AlB2-type B2Cr, +0.75% isotropic strain within the (11-20) plane / PBEsol+DMFT / largest lasting moment of a d shell in the paramagnet 1.105 μB / largest instantaneous moment of a d shell 2.173 μB / mass enhancement of the quasiparticles 2.708
intermetallic ZnRuGa [Pmmm, orthorhombic] / PBEsol+DMFT / largest lasting moment of a d shell in the paramagnet 0.138 μB / largest instantaneous moment of a d shell 1.403 μB / mass enhancement of the quasiparticles 1.185
intermetallic ZrCo2In [Immm, orthorhombic] / PBEsol+DMFT / largest lasting moment of a d shell in the paramagnet 0.523 μB / largest instantaneous moment of a d shell 1.484 μB / mass enhancement of the quasiparticles 2.090
titanium hafnium tungsten carbide TiHfWC3 [Imm2, orthorhombic] / PBEsol+DMFT / largest lasting moment of a d shell in the paramagnet 0.000 μB / largest instantaneous moment of a d shell 1.500 μB / mass enhancement of the quasiparticles 1.026
F6FeGe [R-3, rhombohedral] / PBEsol+DMFT / largest lasting moment of a d shell in the paramagnet 3.923 μB / largest instantaneous moment of a d shell 3.933 μB
manganese zinc silicide MnZnSi [I4/mmm, tetragonal] / PBEsol+DMFT / largest lasting moment of a d shell in the paramagnet 0.479 μB / largest instantaneous moment of a d shell 1.901 μB / mass enhancement of the quasiparticles 1.523
Cr6Al2GaC3 [C2/m] / PBEsol+DMFT / largest lasting moment of a d shell in the paramagnet 0.526 μB / largest instantaneous moment of a d shell 1.974 μB / mass enhancement of the quasiparticles 1.434
intermetallic MnZn5 [Cmmm, orthorhombic] / PBEsol+DMFT / largest lasting moment of a d shell in the paramagnet 2.662 μB / largest instantaneous moment of a d shell 2.965 μB
Ni3O8 [R-3] / PBEsol+DMFT (remark: not the ground state) / largest lasting moment of a d shell in the paramagnet 1.281 μB / largest instantaneous moment of a d shell 1.621 μB / mass enhancement of the quasiparticles 5.791
In4Co4BiSb3 [P-43m] / PBEsol+DMFT / largest lasting moment of a d shell in the paramagnet 0.169 μB / largest instantaneous moment of a d shell 1.349 μB / mass enhancement of the quasiparticles 1.285
molybdenum nitride Mo2N [P-31m, trigonal] / PBEsol+DMFT / largest lasting moment of a d shell in the paramagnet 0.124 μB / largest instantaneous moment of a d shell 1.758 μB / mass enhancement of the quasiparticles 1.141
intermetallic Nb2PtNi [P4/mmm, tetragonal] / PBEsol+DMFT / largest lasting moment of a d shell in the paramagnet 0.097 μB / largest instantaneous moment of a d shell 1.732 μB / mass enhancement of the quasiparticles 1.203
intermetallic NiCu2Zn [Fm-3m, cubic] / PBEsol+DMFT / largest lasting moment of a d shell in the paramagnet 0.085 μB / largest instantaneous moment of a d shell 0.936 μB / mass enhancement of the quasiparticles 1.291
titanium zinc germanide TiZn2Ge [P4/mmm, tetragonal] / PBEsol+DMFT / largest lasting moment of a d shell in the paramagnet 0.149 μB / largest instantaneous moment of a d shell 1.698 μB / mass enhancement of the quasiparticles 1.157
intermetallic W2IrNi [Pmm2, orthorhombic] / PBEsol+DMFT / largest lasting moment of a d shell in the paramagnet 0.068 μB / largest instantaneous moment of a d shell 1.061 μB / mass enhancement of the quasiparticles 1.109
Cl5NbRb2Se [I4mm, tetragonal], under 6 GPa / PBEsol+DMFT / largest lasting moment of a d shell in the paramagnet 0.074 μB / largest instantaneous moment of a d shell 1.573 μB
LiAg3TiSeS3 [R3m] / PBEsol+DMFT / largest lasting moment of a d shell in the paramagnet 0.000 μB / largest instantaneous moment of a d shell 1.515 μB
intermetallic TaCo5 [Cmmm, orthorhombic] / PBEsol+DMFT / largest lasting moment of a d shell in the paramagnet 0.553 μB / largest instantaneous moment of a d shell 1.541 μB / mass enhancement of the quasiparticles 1.822
FPdSe2 [C2221, orthorhombic], uniaxial [100] strain of +3% / PBEsol+DMFT / largest lasting moment of a d shell in the paramagnet 0.146 μB / largest instantaneous moment of a d shell 1.005 μB / mass enhancement of the quasiparticles 1.177
TiS2 [Pca21], on the lattice of HfS2 / PBEsol+DMFT / largest lasting moment of a d shell in the paramagnet 0.000 μB / largest instantaneous moment of a d shell 1.455 μB
S2Se2SnTi [Imm2, orthorhombic], at the lattice parameters of ZrSnS2Se2 / PBEsol+DMFT / largest lasting moment of a d shell in the paramagnet 0.004 μB / largest instantaneous moment of a d shell 1.429 μB
intermetallic CrPt2Ni2 [C2/m, monoclinic], at the lattice parameters of WPt2Ni2 / PBEsol+DMFT / largest lasting moment of a d shell in the paramagnet 3.313 μB / largest instantaneous moment of a d shell 3.616 μB
zinc nickel oxide ZnNiO2 [Pmmm, orthorhombic] / PBEsol+DMFT / largest lasting moment of a d shell in the paramagnet 1.884 μB / largest instantaneous moment of a d shell 1.912 μB
vanadium molybdenum nitride VMoN [Imma, orthorhombic], at the lattice parameters of TiMoN / PBEsol+DMFT / largest lasting moment of a d shell in the paramagnet 0.245 μB / largest instantaneous moment of a d shell 1.831 μB / mass enhancement of the quasiparticles 1.306
palladium sulfide Pd4S [P-421c, tetragonal] / PBEsol+DMFT / largest lasting moment of a d shell in the paramagnet 0.031 μB / largest instantaneous moment of a d shell 0.713 μB / mass enhancement of the quasiparticles 1.091
LiVPtZn [F-43m] / PBEsol+DMFT / largest lasting moment of a d shell in the paramagnet 0.220 μB / largest instantaneous moment of a d shell 2.105 μB / mass enhancement of the quasiparticles 1.310
intermetallic Ta4CuNiAl4 [Amm2, orthorhombic] / PBEsol+DMFT / largest lasting moment of a d shell in the paramagnet 0.054 μB / largest instantaneous moment of a d shell 0.983 μB / mass enhancement of the quasiparticles 1.038
intermetallic PtPd2In [P4/mmm, tetragonal] / PBEsol+DMFT / largest lasting moment of a d shell in the paramagnet 0.037 μB / largest instantaneous moment of a d shell 0.714 μB / mass enhancement of the quasiparticles 1.033
intermetallic Rh3NiGa2 [P-3m1, trigonal], sheared by +2.25% between the [0001] and [11-20] axes / PBEsol+DMFT / largest lasting moment of a d shell in the paramagnet 0.574 μB / largest instantaneous moment of a d shell 1.190 μB / mass enhancement of the quasiparticles 1.822
hafnium zirconium titanium oxide HfZrTiO6 [P3m1, trigonal] / PBEsol+DMFT / largest lasting moment of a d shell in the paramagnet 0.018 μB / largest instantaneous moment of a d shell 1.140 μB
NbPt3Se2Te6 [P3m1, trigonal] / PBEsol+DMFT / largest lasting moment of a d shell in the paramagnet 0.301 μB / largest instantaneous moment of a d shell 1.769 μB / mass enhancement of the quasiparticles 1.070
intermetallic TiZn2 [P-3m1, trigonal], at the lattice parameters of ScZn2 / PBEsol+DMFT / largest lasting moment of a d shell in the paramagnet 0.382 μB / largest instantaneous moment of a d shell 1.835 μB / mass enhancement of the quasiparticles 1.335